{"compound": "amorphous HfO2 with 6.7 OH per nm²", "system": "reaction O-H* + Mo(NtBu)2(NMe2)2 → O-Mo(NtBu)2(NMe2)* + HNMe2 (Mo(NtBu)2(NMe2)2 = bis(tert-butylimido)bis(dimethylamido)molybdenum), 2.39 nm² cell", "method": "optB88-vdW//r2SCAN+rVV10", "remark": "r2SCAN+rVV10 missed its lab check on barriers; one patch of a glass that a learned potential made", "barrier height measured from the adsorbed state [eV]": 0.24, "transition-state energy relative to the separated reactants [eV]": -1.45}
{"compound": "clean TiN(100)", "system": "tris(methylcyclopentadienyl)yttrium adsorbed on a full inhibitor layer of aniline (bound by aniline → C6H6N* + ½ H2; 4.5 per nm²), less one molecule per cell,, cell footprint 1.78 nm²", "method": "r2SCAN+rVV10", "remark": "not checked against measurements", "adsorption energy of the intact molecule, negative when bound [eV]": -0.81}
{"compound": "amorphous SiO2 with 4.1 OH per nm²", "system": "reaction Mo(MeCp)(CO)2(NO) → Mo(MeCp)(CO)(NO)* + CO (Mo(MeCp)(CO)2(NO) = dicarbonyl(methylcyclopentadienyl)(nitrosyl)molybdenum) at a full inhibitor layer of acetic acid (bound by AcOH + OH* → C2H3O2* + H2O; 3.4 per nm²), less one molecule per cell,, 1.45 nm² cell", "method": "HSE06-D3(BJ)//r2SCAN+rVV10", "remark": "not checked against measurements; one patch of a glass that a learned potential made; the slab has a lower form", "ΔEr for forming the adsorbed products from the non-interacting reactants [eV]": 0.86, "ΔEr for non-interacting reactants going to non-interacting products [eV]": 0.99}